Simulation summary

YCoC2 (Amm2), a is the shortest and c the longest lattice vector / PBEsol + Boltzmann transport with electron-phonon scattering (remark: the same calculation in r2SCAN missed its lab check) / a-axis phonon-limited resistivity at 295 K 40.0 μΩ-cm / phonon-limited electrical resistivity along b at 295 K 59.6 μΩ-cm / electron-phonon resistivity at 295 K along [001] 43.5 μΩ-cm / phonon-limited ρ (295 K, from direction-averaged σ) 46.3 μΩ-cm / electron mean free path λ at 295 K, from the ρλ product and the phonon-limited resistivity 5.20 nm
WSi2 thermal ALD with alternating WOCl4 and SiH4 pulses, WOCl4 first, on Si-terminated tetragonal WSi2(112), doses: 10 Pa for 2 s then 100 Pa for 10 s, with 5 s purges / a mean-field microkinetic model on optB88-vdW//rev-vdW-DF2 (worse than guessing on published processes) (remark: this model missed its lab check; some by-products' volatility is assumed; saturation is unsure, as dense layers rebuild the surface; no growth of WSi2, with solid SiO2 favoured; that may be false, as this functional puts deposition too far uphill) / net growth per cycle (GPC) of Si at 100 °C 0.00 atoms/nm² / net growth per cycle (GPC) of W at 100 °C 0.00 atoms/nm² / net growth per cycle (GPC) of Si at 200 °C 0.00 atoms/nm² / net growth per cycle (GPC) of W at 200 °C 0.00 atoms/nm² / net growth per cycle (GPC) of Si at 300 °C 0.00 atoms/nm² / net growth per cycle (GPC) of W at 300 °C 0.00 atoms/nm²
F-terminated bixbyite In2O3(111) (3.4 F nm⁻²), ligand transfer F* + SiCl2(CH3)2 → Cl* + SiFCl(CH3)2, which hands Cl to a top In atom (originally bonded to 3 O and 3 F), periodic surface cell, 1.78 nm² in area / RPBE//r2SCAN+rVV10 (remark: not checked against measurements) / adsorption energy of the unreacted molecule (negative = exothermic) 0.37 eV / reaction energy from the separated reactants to the separated products -0.59 eV / ΔE_rxn (separated reactants → adsorbed products, before desorption) -0.31 eV / desorption energy of the volatile product -0.29 eV
the gas-phase dissociation CuCp(SMe2) → Cu(SMe2) + Cp / PBE0-D3(BJ)//ωB97X-D3(BJ) (remark: not checked against measurements) / BDE at 0 K 3.28 eV
Mo(110)/BCC Ta(110) coincidence interface doped with Si, 1 solute per 0.63 nm², 9:8 surface unit cell match, twist angle 19.5°, Ta strain 1.1% and 1.1% / r2SCAN (remark: not checked against measurements; an idealized interface, with no sites tried inside the Ta; an atom of the conductor has entered the other material) / ΔE_seg at the Ta fracture surface, referenced to the substitutional solute in bulk Mo (< 0 favors segregation) -1.44 eV
O_i in an Pt(111)/a-ZrO2/Pt(111) stack, distance to the outermost electrode plane 1.1 Å, interface 1, sheet density 9.9×10¹³ cm⁻² / LAK (remark: one site in one model; run without spin; not checked against measurements) / E_form (EF = electrode Fermi level, μ referenced to molecular O2) -1.34 eV
low-density amorphous InGaZnO4 (5.24 g/cm³), O atom (bonded to 2 In and 2 Zn; 3.32 Å from the defect) at interstitial H (charge -1; as a hydroxyl; nearest metals Zn at 2.5 Å, In at 2.7 Å, In at 2.7 Å, Zn at 3.1 Å and In at 3.3 Å) / r2SCAN (remark: such values missed their lab check; a learned potential made the glass; it may ionize in a larger cell; metals trap two of the electrons, and in HSE06 such forms are almost never as stable as charge +1; includes a lasting rearrangement of the glass) / ¹⁷O C_Q 3.98 MHz / electric-field-gradient (EFG) asymmetry η 0.54
isolated neutral Cu–Kr atom pair, lowest state found, referenced to the free atoms / scalar-relativistic MP2 (remark: not checked against measurements) / interatomic potential energy U(r) at r = 2.4 Å 0.286 eV / interatomic potential energy U(r) at r = 2.6 Å 0.170 eV
Si2N2O (disilicon dinitride oxide) (Cmc21), Al_Si, most stable configuration of each charge state / HSE06 (remark: not checked against measurements) / transition level ε(+1/0) measured from the VBM 0.04 eV / pressure dependence of the (+1/0) level above EV, d(ET − EV)/dP 10 meV/GPa / d(EC − ET)/dp, +1/0 level 48 meV/GPa
(0001) face of beta-Si3N4 carrying 6.0 NH2 and 6.0 NH groups per square nanometer, etch step (*N)2(*NH)SiF + HF(g) + H2O(g) → (*N)2SiF2···*NH2 + H2O(g) (HF adding across the Si-N back bond (to *NH), with H2O as the proton's relay; biaxially strained by +4%), simulation box with 1.62 nm² in-plane area / r2SCAN+rVV10 (remark: the saddle covers only part of the step) / dipole change Δμ per cell along the outward surface normal (TS minus starting surface) -0.84 e Å
RuH(PF2)(PF3) adsorbed on the Ru(0001) surface / rev-vdW-DF2 / q_ads (Bader) -0.34 e / work function change upon adsorption at one adsorbate per 1.02 nm² 0.35 eV / highest harmonic vibrational frequency of the adsorbate 1365 cm^-1
bare Cu(111), bis(ethylcyclopentadienyl)ruthenium adsorbed on a full inhibitor layer of 3-hexyne (bound by hexyne → C6H9* + ½ H2; 2.7 per nm²), 1.48 nm² cell / r2SCAN+rVV10 (remark: not checked against measurements) / adsorption energy of the intact molecule, negative when bound -0.67 eV